| Formula | System | Theory | Remark | Quadrupole coupling C_Q of ¹⁷O [MHz] |
|---|---|---|---|---|
| amorphous InGaZnO4 | O atom (bonded to 2 In, 1 Ga and 1 Zn; 3.33 Å from the defect) at interstitial H (charge -1; as H on metal; nearest metals Ga at 1.7 Å, Zn at 1.7 Å, Zn at 2.8 Å, Ga at 3.1 Å and Zn at 3.2 Å) | HSE06 on r²SCAN geometries | such values missed their lab check; a learned potential made the glass; usually not the lowest form at this charge | 2.46 |